Computed values

| crystal | space group | case | theory | remark | result |
|---|---|---|---|---|---|
| Ba2Bi2O5 | Ima2 | - | PBEsol+D3(BJ) | - | calculated band gap 1.03 eV |
| monoclinic CdCu2SiSSe3 | Cm | +1.6% [100] uniaxial strain, lateral dimensions fixed | r²SCAN | - | energy relative to the unstrained cell 1.962 meV/atom; uniaxial stress, positive in tension 1.795 GPa |
| orthorhombic AlPd2La | Pmmn | - | PET-OMat-S (machine-learned potential) | - | volume 21.3 Å³/atom |
| tetragonal Y2MgSiO6 | I4/m | at the lattice parameters of MgLa2SiO6 | r²SCAN+D3(BJ)-ATM | - | calculated smallest direct gap 4.167 eV |
| tetragonal Bi2Mg2Sr | I4/mmm | - | r²SCAN | - | volume 31.1 Å³/atom |
| tetragonal InPO4 | I4_1/amd | - | PET-OMAD-S (machine-learned potential) | - | elastic constant C44 67.92 GPa; Poisson's ratio (Hill average) 0.317; longitudinal speed of sound in a polycrystal 6.657 km/s; transverse speed of sound in a polycrystal 3.449 km/s; elastic Debye temperature 515.6 K |
| BaSrCu3O5 | Amm2 | -1% biaxial strain in the (001) plane | MACE-MPA-0 (machine-learned potential) | without LO-TO splitting | top optical phonon 542 cm-1 |
| trigonal CTi2 | P-3m1 | - | GFN1-xTB (tight binding) | - | volume 12.7 Å³/atom |
| cubic PdErSb | F-43m | - | r²SCAN+SOC | - | net moment 0.95 μB/atom |
| monoclinic AlGaIn2P3Sb | Cm | -2% (001) biaxial strain | HSE | - | lattice constant a 8.124 Å; lattice constant b 8.053 Å; lattice constant c 5.986 Å; density 4.588 g/cm³; mean distance to the nearest neighbour 2.457 Å; shortest distance from Al to its first shell of neighbours 2.390 Å |
| Al2SiTe | I-42d | - | revTPSS | doubtful | mean electron mass 0.32 m_e |
| tetragonal HfMgN2 | I4_1/amd | uniaxial strain ∥ [100]: +3.6% | HSE | - | calculated band gap 1.72 eV |